With r2SCAN+rVV10 with HSE06 band edges, we obtain for P63mc CdS(11-20) on R-3c Al2O3(01-12), fit 3 a valence offset (film less substrate) of 1.72 eV and a conduction offset (film less substrate) of -4.28 eV.
Calculations on PbS(110) (Fm-3m)/ZrSiO₄(100) (I4₁/amd) with r2SCAN+rVV10 with HSE06 band edges yield a valence offset (film less substrate) of 3.56 eV and a conduction offset (film less substrate) of -2.49 eV.